Simulation summary

Within DFT-PBE, AlSb [P-3m1] is found to have a computed band-gap energy of 0.00 eV. In experiments on AlSb (phase not stated), the band gap is 1.6 eV (indirect, conduction minimum near X).